Simulation summary

1. MoWSe<sub>6</sub> (space group P4/mmm): revTPSS DOS within ~0.2 eV of E<sub>F</sub> 0.767 states/eV per atom
2. GaIn<sub>2</sub>Te<sub>2</sub>Se (space group Immm), +1.5% axial strain in the [010] direction: DFT-r2SCAN DOS within ~0.2 eV of E<sub>F</sub> 0.338 states/eV per atom, ΔE vs. the undeformed cell 1.122 meV atom⁻¹, uniaxial stress (+ tensile, − compressive) 0.885 GPa
3. ZnFe<sub>2</sub>LiAs<sub>2</sub> (space group P4mm): DFT-PBEsol DOS within ~0.2 eV of E<sub>F</sub> 0.570 states/eV per atom
4. Zn<sub>2</sub>SeTe (space group R-3m): DFT-PBE DOS within ~0.2 eV of E<sub>F</sub> 0.324 states/eV per atom, mean Fermi velocity ⟨v<sub>F</sub>⟩ 5.873 10⁵ m/s
5. Ge2SbGaTe5 (space group P3m1): r2SCAN+rVV10 DOS within ~0.2 eV of E<sub>F</sub> 0.251 states/eV per atom
6. CrMoN2 (space group R-3m): WC (remark: not the ground state) DOS within ~0.2 eV of E<sub>F</sub> 0.628 states/eV per atom, mean Fermi velocity ⟨v<sub>F</sub>⟩ 3.683 10⁵ m/s, spin polarization near the Fermi level 37.52 %, maximum spin magnetic moment on a single atom 2.409 Bohr magnetons
7. Ta<sub>2</sub>Ti<sub>2</sub>HfN<sub>5</sub> (space group R3m): DFT-PBE (remark: doubtful) DOS within ~0.2 eV of E<sub>F</sub> 0.367 states/eV per atom
8. NbTiV2Si4 (space group Pmmm), -1% biaxial strain in the (010) plane: DFT-PBEsol DOS within ~0.2 eV of E<sub>F</sub> 0.630 states/eV per atom, mean in-plane stress (negative in compression) -3.506 GPa